{"compound": "AgCuAl2", "space_group": "P2/m", "system": "+1.2% (001) biaxial strain", "method": "DFT-r2SCAN", "calculated bandgap [eV]": 0.0}